Task: estimate the DD-RSH-CAM result for N vacancy in Zr3N4 [Pnma] (site 4c at 0.01 0.25 0.77) (remark: further charges may be stable).
Answer: transition level above valence band (+3/+2) 1.19 eV, transition level below conduction band (+3/+2) 0.77 eV, transition level above valence band (+2/+1) 1.46 eV and transition level below conduction band (+2/+1) 0.51 eV